First-principles data

RuAl in Pm-3m, cubic, random substitution of aluminum by tin, defect-to-lattice-site ratio 11.8:100, corresponding to 24% of the aluminum positions by PBEsol → density 8.92 g/cm³, volume change from the perfect crystal with as many sites (uncertain by 0.5 points or more) 5.6 %